Simulation summary

ScIn3Ga2Al4N10 in C2 was studied in HSE06, where its ΔH_mix relative to In2GaAl2N5 (I-4m2) and Sc2GaAl2N5 (I-4m2) equals -3.891 meV per atom.